Simulation summary

compound	system	method	remark	result
model SiOCH: methylated a-SiO2, 2.8 Si-CH3 nm⁻², 1.4 OH nm⁻²	bis(2,4-dimethylpentadienyl)ruthenium adsorbed on a full inhibitor layer of bis(dimethylamino)dimethylsilane (bound by SiMe2(NMe2)2 + H* → SiC4H12N* + C2H7N; 0.7 per nm²), 1.45 nm² supercell	transition-state theory on HSE06-D3(BJ)//r²SCAN+rVV10	not checked against measurements; one patch of a glass that a learned potential made; the slab may have a lower form; with estimated vibrations	activation energy of non-dissociative desorption at 250 °C (Arrhenius) 0.70 eV; log10 k_des (k_des in s⁻¹) for desorption of the intact molecule at 150 °C 10.6; log10 k_des (k_des in s⁻¹) for desorption of the intact molecule at 250 °C 12.2
clean Si(100)-p(2×2) with buckled dimers	methylsilane adsorbed, 1.18 nm² supercell	transition-state theory on HSE06-D3(BJ)//r²SCAN+rVV10	not checked against measurements	activation energy of non-dissociative desorption at 250 °C (Arrhenius) 0.65 eV; log10 k_des (k_des in s⁻¹) for desorption of the intact molecule at 150 °C 7.9; log10 k_des (k_des in s⁻¹) for desorption of the intact molecule at 250 °C 9.4; log10 k_des (k_des in s⁻¹) for desorption of the intact molecule at 350 °C 10.4; log10 k_des (k_des in s⁻¹) for desorption of the intact molecule at 450 °C 11.1
a-Al2O3 with an OH site density of 7.2 sites/nm²	MoCl5 adsorbed on a full inhibitor layer of ethanethiol (bound by EtSH + OH* → C2H5S* + H2O; 4.5 per nm²), 1.11 nm² supercell	transition-state theory on optB88-vdW//r²SCAN+rVV10	not checked against measurements; one patch of a glass that a learned potential made; the slab has a lower form; with estimated vibrations	activation energy of non-dissociative desorption at 400 °C (Arrhenius) 1.17 eV; log10 k_des (k_des in s⁻¹) for desorption of the intact molecule at 250 °C 8.1; log10 k_des (k_des in s⁻¹) for desorption of the intact molecule at 400 °C 10.6; log10 k_des (k_des in s⁻¹) for desorption of the intact molecule at 550 °C 12.2
clean Ru(0001)	RuO4 adsorbed on a full inhibitor layer of pivalic acid (bound by tBuCOOH → C5H9O2* + ½ H2; 3.8 per nm²), less one molecule per cell,, 1.57 nm² supercell	transition-state theory on optB88-vdW//r²SCAN+rVV10	not checked against measurements; the inhibitors move aside, over an unknown barrier; with estimated vibrations	activation energy of non-dissociative desorption at 250 °C (Arrhenius) 4.11 eV; log10 k_des (k_des in s⁻¹) for desorption of the intact molecule at 150 °C -31.2; log10 k_des (k_des in s⁻¹) for desorption of the intact molecule at 250 °C -21.9; log10 k_des (k_des in s⁻¹) for desorption of the intact molecule at 350 °C -15.5